Simulation summary

Task: estimate the r²SCAN result for BiSbSeTe<sub>2</sub> in Cm, no. 8.
Answer: mean interatomic distance between selenium and its 3 nearest neighbouring atoms 2.937 Å

Q: What does GGA-PBE give for a (110)-oriented slab of IrCuAl<sub>2</sub> (around 8 angstroms thick, outermost aluminum swapped out for cobalt)?
A: The computed band gap is 0.00 eV.

Q: What does GGA-PBE give for a Ca<sub>Gd</sub> center in GdYSb<sub>2</sub> in R-3m, no. 166 (on 1 of 7 sublattice sites) (remark: doubtful)?
A: The substitutional energy is 0.73 eV.

Q: What does SevenNet-l3i5+D3(BJ) (machine-learned potential) give for NaLiBi<sub>2</sub>O<sub>6</sub> in R32, no. 155?
A: The ΔE<sub>f</sub> is -1.21 eV/atom.

Q: What does GGA-PBEsol give for zinc blende AlAs in F-43m, no. 216?
A: The longitudinal wave speed c<sub>L</sub> in a polycrystal is 5.820 km s⁻¹, the transverse acoustic velocity v<sub>T</sub> in polycrystalline form is 3.267 km s⁻¹ and the Debye temperature derived from elastic moduli is 380.8 K.
Measurements on it find a longitudinal speed of sound of 5.7 km/s (approximate, derived from GaAs/AlAs superlattice line frequencies with elastic model, along growth axis, Raman folded acoustic phonons) and a Debye temperature of 417 K (cubic, 300 K).

Q: What does GGA-PBEsol give for a (11-20)-oriented Ga<sub>3</sub>Al<sub>2</sub>NP<sub>4</sub> surface in R3m, no. 160 (slab thickness = 3.7 Å)?
A: The electron affinity is 3.65 eV.

Task: estimate the LDA result for the (010) surface of TiMo in Cmmm (9.2 Å film) (remark: doubtful: it includes the strain energy of another functional's geometry).
Answer: surface energy per unit area 2.46 J m⁻²

Task: estimate the GGA-PBE result for a (001)-oriented FeSi-type CoSi surface (slab thickness = 17.7 Å).
Answer: WF 4.54 eV
Measurements on CoSi (P213) find a work function of 4.87 eV (polycrystal).